Computed values

bare Ru(0001) slab, recoil ejection of Ru from the surface, kick along the outward normal to the Ru atom, which has 9 Ru-Ru bonds to the surface and is outermost, 0.76 nm² cell at 0 K
functional: r2SCAN molecular dynamics
remark: this method missed its lab check on differences between elements' cohesive energies; from the kinematics of one elastic head-on hit from behind, so not a sputtering threshold
min. He ion impact energy for threshold recoil: 56.6 eV
min. Ne ion impact energy for threshold recoil: 14.9 eV
min. Ar ion impact energy for threshold recoil: 10.2 eV
min. Kr ion impact energy for threshold recoil: 8.36 eV
min. Xe ion impact energy for threshold recoil: 8.43 eV
electron energy E_e required to produce the threshold recoil in a head-on elastic collision: 296 keV

ordered Ge0.25Si0.75 (P-4m2, #115), substitutional palladium on the silicon site (PdSi), ordered alloy, Wyckoff 1c, site coordination 4 Si, d_avg = 2.36 Å, all Δμ = 0 vs. the pure elements
functional: r2SCAN with HSE06 band edges
remark: not checked against measurements
midgap formation energy: 1.11 eV
lowest-formation-energy charge state at midgap: 0.00 e

otherwise H-terminated Ge(110), gain peak (mostly the Ge-H stretch of GeH bonded to two Ge) in the infrared difference spectrum (after less before, reacting groups only, field normal to the surface, 20 cm-1 line width) of the step GeH3* → GeH* + H2(g) (at two bonded surface atoms (Ge-GeH3 and Ge-H)), 1.4 nm² surface cell
functional: r2SCAN+rVV10
remark: not checked against measurements; this method's intensities are noisy on Si and Ge, and weak ones by twofold or more; the product may have lower forms
gain in integrated IR intensity per cell, taken as that of one line of matching height: 7.7 km/mol

hydrogen incorporated at one Si lattice site 4.6 Å beneath the NiSi2(111) surface (Si-terminated), H sits at the side of the vacancy, whose formation is included
functional: RPBE on rescaled rev-vdW-DF2 geometries
remark: the same calculation in rev-vdW-DF2 missed its lab check on pure metals
substitution energy (H taken from gaseous ½ H2, Si returned to solid Si): 1.14 eV

reaction CHNH2* → CHNH* + H* on Si-terminated ZrSi2(021) (axes c < a < b)
functional: RPBE//rev-vdW-DF2
remark: not checked against measurements
reaction energy with each species adsorbed separately: -0.29 eV

MgO (Fm-3m), Cr on Mg's site, charge +1, 3 unpaired electrons
functional: r2SCAN
diagonal element of the isotropic on-site force-constant matrix of Cr: 22.7 eV/Å²

InGaZnO4 (amorphous, quench rate = 3 K/ps), O atom (bonded to 2 In and 1 Zn at 1.96 to 2.11 Å), defect-free quenched configuration #8
functional: r2SCAN
remark: such values missed their lab check; a learned potential made the glass; the sign means little, as η is near 1
oxygen-17 quadrupolar coupling C_Q: 4.78 MHz
quadrupole asymmetry parameter η: 0.94

bare cubic TaN(100), distorted, O atom (bonded to C, and to Ta of the surface) of intact adsorbed HCOOH, coverage 0.65 per nm²
functional: PBEsol ΔSCF on r2SCAN+rVV10 geometries
remark: its lab check passed, but had no case like this; the thin slab distorts; the surface is metastable, as it has a lower form; the slab is probably too thin, so it may be 0.4 eV off; at best metastable, as a reacted form is lower
O 1s binding energy (referenced to the Fermi level, calibrated to one measured line): 531.81 eV

Co(iPr-amd)2 adsorbed on Si-terminated CoSi2(111) precovered with 5.4 Cl per nm², 1.49 nm² cell, iPr-amd: N,N'-diisopropylacetamidinate
functional: optB88-vdW//rev-vdW-DF2
remark: the same calculation in rev-vdW-DF2 missed its lab check on clean surfaces; includes a transfer of charge that depends on the cell, and is probably overstated; it binds differently on the clean surface
coverage-induced change in adsorption energy from the clean surface (positive if weaker): -0.01 eV

wurtzite AlN (P63mc), Pt on Al's site, charge -3, Pt relaxed off the site, no free-carrier scattering, 1e20 defects/cm³
functional: r2SCAN + T-matrix and Boltzmann transport
remark: this method missed its lab check on dopants that give free carriers; the defect's scattering is probably a little low
mean phonon-defect scattering rate τ⁻¹ at a frequency of 2 THz: 490 ns⁻¹
mean phonon-defect scattering rate τ⁻¹ at a frequency of 3 THz: 330 ns⁻¹
mean phonon-defect scattering rate τ⁻¹ at a frequency of 4 THz: 65 ns⁻¹
mean phonon-defect scattering rate τ⁻¹ at a frequency of 6 THz: 170 ns⁻¹
mean phonon-defect scattering rate τ⁻¹ at a frequency of 8 THz: 210 ns⁻¹
mean phonon-defect scattering rate τ⁻¹ at a frequency of 12 THz: 190 ns⁻¹

amorphous mixed oxide of indium, gallium and zinc in the atomic proportions 1:2:1, Zn atom (neighbours O at 1.91, 1.95 and 2.00 Å; H at 1.70 Å; nearest metal Ga at 2.85 Å; 1.7 Å from the defect) at an O vacancy holding one H (charge +1; as H on metal; the missing O was bonded to 1 Ga and 3 Zn; nearest metals Zn at 1.7 Å, Zn at 1.9 Å, Zn at 2.1 Å, Ga at 2.7 Å and In at 3.5 Å)
functional: r2SCAN
remark: not checked against measurements; a learned potential made the glass; without the cell's charged background, about 0.2 eV higher per unit of positive charge; with the core hole its sign may differ
initial-state Zn 1s binding energy relative to the average for zinc in the defect-free film: 0.63 eV
Zn 1s binding energy shift in the initial-state approximation, relative to the same atom without the defect: 0.87 eV

β-ZrF4(100) plus one ZrF4 formula unit, reaction Zr* + 4 F* + 2 C2H6(g) → ZrF2(C2H5)2(g) + 2 HF(g) at the added Zr atom (originally bonded to 6 F), 1.54 nm² supercell
functional: HSE06-D3(BJ)//r2SCAN+rVV10
remark: r2SCAN+rVV10 missed its lab check on which materials etch
ΔE_rxn per atom removed (overall reaction): 6.42 eV